Simulation summary

Ge2Hg2STe3 [P4/mmm] by SCAN (remark: doubtful: it includes the strain energy of another functional's geometry) → energy of formation -0.1 eV/atom
Sr2HfSe4 [P2_1/m] by PET-OMat-S (machine-learned potential) → energy of formation -1.7 eV/atom
TaW2CN2 [P3m1] by r2SCAN → energy of formation -0.5 eV/atom
Cs2LaRuO6 [Fm-3m] by MACE-MPA-0 (machine-learned potential) → energy of formation -1.8 eV/atom
TiNbO4 [I-4m2] by r2SCAN → energy of formation -3.1 eV/atom
MnPtCoSn [F-43m] by r2SCAN → energy of formation -0.4 eV/atom
CdGa2HfO6 [P-6m2] by mBEEF (remark: doubtful: the cell isn't fully relaxed) → energy of formation -1.9 eV/atom
hafnium dodecaboride [Fm-3m] by SCAN+rVV10 → energy of formation -0.2 eV/atom
FeCo2Pt5 [Cm] by PET-OMat-S (machine-learned potential) → energy of formation -0.1 eV/atom
V3GaN [Cmcm] by PBEsol → energy of formation -0.8 eV/atom
CdScPS [R3m] by HSE06 → energy of formation -1.0 eV/atom
PtPdSi2 [P4/mmm] by AM05 (remark: doubtful: it includes the strain energy of another functional's geometry) → energy of formation -0.4 eV/atom
CuMgAlSe3 [Cm] by HSE06 → energy of formation -1.0 eV/atom
Cd3SbBr3 [Pm] by BLYP → energy of formation -0.7 eV/atom
C6H4BCl3N2Se [C2/m] by r2SCAN+D3(BJ)+SOC → energy of formation -0.3 eV/atom
Cd5Hg2Se2Te5 [R3m] by SevenNet-l3i5+D3(BJ) (machine-learned potential) → energy of formation -0.3 eV/atom
W3NbSe8 [P-6m2] by LDA (remark: doubtful: it includes the strain energy of another functional's geometry) → energy of formation -0.7 eV/atom
Ca2PdIrIn [Pnma] by PBEsol → energy of formation -0.5 eV/atom
Ni7Mg [Fm-3m] by MACE-MPA-0 (machine-learned potential) → energy of formation 0.0 eV/atom
CdZn3S4 [P-4m2] by PBEsol → energy of formation -0.8 eV/atom
Ti5C4 [I4/m] by MACE-MPA-0 (machine-learned potential) → energy of formation -0.9 eV/atom
Mg2Ge2S3Se [R-3m] by PBEsol → energy of formation -0.8 eV/atom
MgPt2 [Fd-3m] by PBEsol → energy of formation -0.5 eV/atom
CsLi3Ta4O12 [Im-3] by rSCAN (remark: doubtful: it includes the strain energy of another functional's geometry) → energy of formation -2.8 eV/atom